DFT results

[r2SCAN+SOC] LiAsF6·3H2O (space group #186), n-type conduction: thermopower S with 1e+18 carriers/cm³ at 600 K = -582 uV/K, thermopower S with 1e+19 carriers/cm³ at 600 K = -384 uV/K, thermopower S with 1e+20 carriers/cm³ at 600 K = -196 uV/K, thermopower S with 1e+21 carriers/cm³ at 600 K = -53 uV/K
[HSE06+SOC] half-Heusler TaFeSb (space group F-43m), electrons: thermopower S with 1e+18 carriers/cm³ at 600 K = -567 uV/K, thermopower S with 1e+19 carriers/cm³ at 600 K = -370 uV/K, thermopower S with 1e+20 carriers/cm³ at 600 K = -185 uV/K, thermopower S with 1e+21 carriers/cm³ at 600 K = -88 uV/K
[HSE06+SOC] Zn2SiO4 (space group #121), n-type conduction: thermopower S with 1e+18 carriers/cm³ at 600 K = -459 uV/K, thermopower S with 1e+19 carriers/cm³ at 600 K = -265 uV/K, thermopower S with 1e+20 carriers/cm³ at 600 K = -101 uV/K
[HSE06+SOC] Li2CsCl3 (space group #60), holes: thermopower S with 1e+18 carriers/cm³ at 600 K = 775 uV/K, thermopower S with 1e+19 carriers/cm³ at 600 K = 577 uV/K, thermopower S with 1e+20 carriers/cm³ at 600 K = 379 uV/K, thermopower S with 1e+21 carriers/cm³ at 600 K = 192 uV/K
[HSE06+SOC] ordered InAs0.25P0.75 (space group #38), holes: thermopower S with 1e+18 carriers/cm³ at 600 K = 580 uV/K, thermopower S with 1e+19 carriers/cm³ at 600 K = 384 uV/K, thermopower S with 1e+20 carriers/cm³ at 600 K = 206 uV/K, thermopower S with 1e+21 carriers/cm³ at 600 K = 79 uV/K
[r2SCAN+SOC] CaZn2(PO4)2 (space group P-1), holes (remark: The holes are so heavy that they may hop rather than move in bands, which the calculation assumes): thermopower S with 1e+18 carriers/cm³ at 600 K = 761 uV/K, thermopower S with 1e+19 carriers/cm³ at 600 K = 563 uV/K, thermopower S with 1e+20 carriers/cm³ at 600 K = 364 uV/K, thermopower S with 1e+21 carriers/cm³ at 600 K = 163 uV/K
[r2SCAN+SOC] Ag2GeSeS2 (space group Cmc21), electrons (remark: The undoped crystal's own electrons and holes change the coefficient by 10 μV/K or more up to 10¹⁸ per cm³ at 900 K, and the second set's often at heavier doping and lower temperature too. Those values hang on the gap, and on giving electrons and holes the same relaxation time. r2SCAN usually makes a gap too narrow. HSE06 gives these bands a gap of 1.45 eV): thermopower S with 1e+18 carriers/cm³ at 600 K = -350 uV/K, thermopower S with 1e+19 carriers/cm³ at 600 K = -169 uV/K, thermopower S with 1e+20 carriers/cm³ at 600 K = -56 uV/K
[r2SCAN+SOC] NaI (space group #225), holes: thermopower S with 1e+18 carriers/cm³ at 600 K = 707 uV/K, thermopower S with 1e+19 carriers/cm³ at 600 K = 509 uV/K, thermopower S with 1e+20 carriers/cm³ at 600 K = 314 uV/K, thermopower S with 1e+21 carriers/cm³ at 600 K = 142 uV/K
[HSE06+SOC] NaInW2O8 (space group P2/c), electrons (remark: The electrons are so heavy that they may hop rather than move in bands, which the calculation assumes): thermopower S with 1e+18 carriers/cm³ at 600 K = -808 uV/K, thermopower S with 1e+19 carriers/cm³ at 600 K = -609 uV/K, thermopower S with 1e+20 carriers/cm³ at 600 K = -411 uV/K, thermopower S with 1e+21 carriers/cm³ at 600 K = -209 uV/K
[HSE06+SOC] RhGaZn3O6 (space group #160), holes (remark: The holes are so heavy that they may hop rather than move in bands, which the calculation assumes): thermopower S with 1e+18 carriers/cm³ at 600 K = 770 uV/K, thermopower S with 1e+19 carriers/cm³ at 600 K = 571 uV/K, thermopower S with 1e+20 carriers/cm³ at 600 K = 372 uV/K, thermopower S with 1e+21 carriers/cm³ at 600 K = 162 uV/K
[HSE06+SOC] LaRbS2 (space group #166), n-type conduction: thermopower S with 1e+18 carriers/cm³ at 600 K = -632 uV/K, thermopower S with 1e+19 carriers/cm³ at 600 K = -434 uV/K, thermopower S with 1e+20 carriers/cm³ at 600 K = -242 uV/K, thermopower S with 1e+21 carriers/cm³ at 600 K = -86 uV/K
[HSE06+SOC] ScAgSrTe3 (space group #11), n-type conduction: thermopower S with 1e+18 carriers/cm³ at 600 K = -522 uV/K, thermopower S with 1e+19 carriers/cm³ at 600 K = -326 uV/K, thermopower S with 1e+20 carriers/cm³ at 600 K = -141 uV/K